Task: estimate the PBEsol ΔSCF on r²SCAN+rVV10 geometries result for an O atom (in Cl2HHfO; bonded to H and Hf; accepting an H bond from O) of the adsorbed product of the step O-HfCl3* + H2O → O-HfCl2(OH)* + HCl (earlier: HfCl4 binds at O-H and loses Cl as HCl) on (101) face of alpha-cristobalite SiO2 carrying 4.9 hydroxyls per square nanometre as single silanols (coverage 0.61 per nm²) (remark: its lab check passed, but had no case like this; the product may have lower forms).
Answer: BE(O 1s) relative to E_vac of the surface prior to adsorption (single-line experimental calibration) 538.07 eV and EB(O 1s) − EB(substrate O 1s) 0.13 eV